DFT results

According to HSE06, monoclinic Sc$_5$NCl$_8$ (C2/m) has a computed largest E$_g$ near the Fermi energy of 3.604 eV and a computed HOMO-LUMO gap of 0.000 eV.
At the HSE06+D3(BJ) level, Ge incorporated on the N sublattice (Ge$_\text{N}$) (site 1 of 2) in orthorhombic AgC$_4$N$_3$ (silver tricyanomethanide) (Ima2) (sublattice concentration 1/12) (remark: doubtful: a hybrid seldom loses a moment, so this one has probably kept a false state from its start) shows a computed largest E$_g$ near the Fermi energy of 2.443 eV, a computed HOMO-LUMO gap of 0.000 eV, a net spin magnetic moment per cell of 0.000 Bohr magnetons and a maximum site-projected spin moment of 0.000 Bohr magnetons.